DFT results

L11 NiCu (01-12) by DFT-r2SCAN → electron work function 4.87 eV
Zr₂CCl₂ (0001) in P-3m1, No. 164 by DFT-r2SCAN → electron work function 4.29 eV
VNi₂Be (101) in P4/mmm, No. 123, spin-restricted by DFT-r2SCAN → electron work function 4.67 eV
NiPd₂Pt₂ (105) in I4/mmm, No. 139 by DFT-r2SCAN → electron work function 5.22 eV
Fe4GaB4 in Immm, (010) surface by DFT-r2SCAN → electron work function 4.98 eV
Hf2Zr6C5O4 in C2/m, (311) surface by DFT-r2SCAN → electron work function 2.68 eV
Sn₅Te₆ (0001) in R-3m, No. 166 by DFT-r2SCAN → electron work function 5.08 eV
RhCuAs (201) in Pnma, No. 62 by DFT-r2SCAN → electron work function 4.74 eV
Ni2CuSi in I4/mmm, (112) surface, no spin by DFT-r2SCAN → electron work function 5.01 eV
Zr₂MoSi₂ (201) in P4/mbm, No. 127 by DFT-r2SCAN → electron work function 4.26 eV
Nd₂NiSn (010) in Cmcm, No. 63, spin-restricted by DFT-PBEsol → electron work function 3.02 eV
Ta₂Co₂GeSi (112) in P2₁/m, No. 11, spin-restricted by DFT-r2SCAN → electron work function 4.65 eV